First-principles data

r²SCAN+rVV10 predicts that CsMo$_{3}$Se$_{3}$(11-20) surface [P6$_{3}$/m] has a work function φ of 3.64 eV.

DFT (r2SCAN) predicts that the (101) surface of Nb2PtTe4 [C2/m] has a work function φ of 4.68 eV.